## rhombohedral Ba1 Pb3 [R$\bar{3}$m]
HSE06 results
density of states within about 0.4 eV of the Fermi level: 0.432 states/eV per atom

## orthorhombic Au13 Cu3 [Amm2], neutral Cu$_{\mathrm{Au}}$ (site 1 of 7), 32 atoms/cell
r2SCAN+SOC results
density of states within about 0.4 eV of the Fermi level: 0.272 states/eV per atom

## CoIrF6 [R-3]
LDA results
density of states within about 0.4 eV of the Fermi level: 0.827 states/eV per atom
spin polarisation near the Fermi level: -50.40 %
largest spin moment on one atom: 2.746 μB

## orthorhombic Al1 Ca1 Ga2 In1 Ir1 [Pmma]
r²SCAN results
density of states within about 0.4 eV of the Fermi level: 0.256 states/eV per atom

## rhombohedral Mo3 Si2 V3 [R32], Sb$_{\mathrm{Si}}$, substituted fraction x = 1/8
GGA-PBEsol results
density of states within about 0.4 eV of the Fermi level: 0.497 states/eV per atom

## Ag2GaSnSe4 [I-4], neutral Ga-on-Sn antisite, 40-atom cell
r2SCAN+D3(BJ) results
density of states within about 0.4 eV of the Fermi level: 0.252 states/eV per atom

## tetragonal Nb2 Sb1 Ti1 [P4$_{2}$/mmc]
optB88-vdW results
density of states within about 0.4 eV of the Fermi level: 1.112 states/eV per atom

## tetragonal Co1 P1 Pd1 [P4/nmm]
OFR2 results
density of states within about 0.4 eV of the Fermi level: 0.305 states/eV per atom

## tetragonal Ir5 P2 Sc2 [P4/mmm], neutral V$_{\mathrm{Ir}}$ (12-fold site), 36 atoms/cell
GGA-PBEsol results
density of states within about 0.4 eV of the Fermi level: 0.409 states/eV per atom

## rhombohedral Cu4 Ga1 P10 [R3m], neutral V$_{\mathrm{P}}$ (site 2 of 4), 30 atoms/cell
GGA-PBEsol results
density of states within about 0.4 eV of the Fermi level: 0.237 states/eV per atom

## monoclinic F8 La1 Pd2 [C2/m]
mBEEF results
remark: doubtful: a missing or small moment may come from starting with too little spin, or none
density of states within about 0.4 eV of the Fermi level: 0.231 states/eV per atom

## Mo2 Nb1 S1 Se5, neutral S$_{\mathrm{Se}}$ (site 2 of 5) in a sheet, 27 atoms/cell
GGA-PBEsol results
density of states within about 0.4 eV of the Fermi level: 0.399 states/eV per atom

## tetragonal Bi1 Cu2 Pd9 [P4/mmm], neutral V$_{\mathrm{Pd}}$ (site 3 of 4), 24 atoms/cell
HSE06 results
density of states within about 0.4 eV of the Fermi level: 0.556 states/eV per atom

## monoclinic Hf1 Ti1 V10 [C2/m]
AM05 results
density of states within about 0.4 eV of the Fermi level: 1.606 states/eV per atom

## tetragonal Ag1 Cu2 Pd3 [P4/mmm], neutral V$_{\mathrm{Pd}}$ (8-fold site), 24 atoms/cell
HSE06 results
remark: doubtful
density of states within about 0.4 eV of the Fermi level: 0.314 states/eV per atom

## Ti$_{2}$AlN MAX phase, P$_{\mathrm{N}}$, substituted fraction x = 1/8
GGA-PBEsol results
density of states within about 0.4 eV of the Fermi level: 0.453 states/eV per atom

## orthorhombic Pt1 Si1 Ta1 [Pnma]
GGA-PBEsol results
density of states within about 0.4 eV of the Fermi level: 0.519 states/eV per atom

## C11b Ti$_{2}$Pd, Al$_{\mathrm{Ti}}$, substituted fraction x = 1/18
HSEsol results
density of states within about 0.4 eV of the Fermi level: 0.523 states/eV per atom

## SmRh [Pm-3m], neutral Rh vacancy, 32-atom cell
GGA-PBEsol results
density of states within about 0.4 eV of the Fermi level: 4.298 states/eV per atom
spin polarisation near the Fermi level: 88.10 %
net spin moment of the cell: 86.97 μB
largest spin moment on one atom: 5.472 μB

## trigonal Ca1 Pt8 Y3 [P3m1]
r2SCAN+rVV10 results
density of states within about 0.4 eV of the Fermi level: 0.580 states/eV per atom

## Hf2SnSe4Te2 [P3m1], Ta substituting for Hf (next to 6 Se), 1 in 8
r2SCAN+D3(BJ) results
density of states within about 0.4 eV of the Fermi level: 0.257 states/eV per atom

## hexagonal Au1 Si1 Y1 [P6$_{3}$/mmc], Ga$_{\mathrm{Si}}$, substituted fraction x = 1/8
HSEsol results
density of states within about 0.4 eV of the Fermi level: 0.303 states/eV per atom

## monoclinic As5 Hf2 P1 Y4 [Cm]
r²SCAN results
density of states within about 0.4 eV of the Fermi level: 0.262 states/eV per atom
energy of mixing from Y2HfP3 and Y2HfAs3 in the P-3m1 structure: -0.282 meV/atom

## Pt9Li2Ag [P-3m1]
vdW-DF3-opt1 results
density of states within about 0.4 eV of the Fermi level: 0.695 states/eV per atom
energy of mixing from Pt3Ag and Pt3Li in the Pm-3m structure: 10.99 meV/atom

## NbIrNi4 [F-43m], neutral Nb vacancy, 24-atom cell
AM05 results
density of states within about 0.4 eV of the Fermi level: 1.459 states/eV per atom
spin polarisation near the Fermi level: -17.38 %
net spin moment of the cell: 5.035 μB
largest spin moment on one atom: 0.276 μB

## tetragonal Co3 Fe1 Ga4 [P4/mmm], Al$_{\mathrm{Ga}}$ (next to 4 Co and 4 Fe), 25% Al doping
HSE06 results
density of states within about 0.4 eV of the Fermi level: 0.352 states/eV per atom
spin polarisation near the Fermi level: -38.15 %
net spin moment of the cell: 5.983 μB
largest spin moment on one atom: 2.802 μB

## cubic Cu3 Li1 Mn1 Se4 [P$\bar{4}$3m], neutral Cu$_{\mathrm{Mn}}$, 36 atoms/cell
GGA-PBEsol results
density of states within about 0.4 eV of the Fermi level: 0.558 states/eV per atom
spin polarisation near the Fermi level: 39.87 %
net spin moment of the cell: 7.151 μB
largest spin moment on one atom: 2.861 μB

## monoclinic Al1 Ca1 Mg1 [C2/m]
vdW-DF-C09 results
density of states within about 0.4 eV of the Fermi level: 0.578 states/eV per atom

## famatinite-type Cu$_{3}$AsSe$_{4}$, Ta$_{\mathrm{Cu}}$ (site 2 of 2), substituted fraction x = 1/15
r2SCAN+SOC results
density of states within about 0.4 eV of the Fermi level: 0.367 states/eV per atom

## cubic Ac1 O6 Os1 Rb2 [Fm$\bar{3}$m]
PBEsol+SOC results
density of states within about 0.4 eV of the Fermi level: 0.415 states/eV per atom

## Ni7GeSb2P2 [I4/mmm], In substituting for Ge, 1 in 4
r2SCAN+SOC results
density of states within about 0.4 eV of the Fermi level: 0.401 states/eV per atom

## NbPd14Zn [P4/mmm], Co substituting for Pd (site 1 of 5), 1 in 28
r²SCAN results
density of states within about 0.4 eV of the Fermi level: 0.895 states/eV per atom
spin polarisation near the Fermi level: -5.54 %
net spin moment of the cell: 3.435 μB
largest spin moment on one atom: 2.459 μB